Simulation summary

clean Cu(111), surface Cu atom (bonded to H and 9 Cu, and to Si of the adsorbate; 0.1 Å above the adsorbate-free surface's top heavy atom; one of 2 alike) beside reacted Si2H6 (split into 2 × SiH3 (on Cu)), coverage 1.14 per nm² by PBEsol ΔSCF on r2SCAN+rVV10 geometries (remark: its lab check passed, but had no case like this; other products may be lower) => Cu 2p3/2 core-level binding energy relative to EF (calibrated against one experimental peak) 933.03 eV, binding energy offset of the copper 2p3/2 photoemission peak from the substrate's own peak 0.22 eV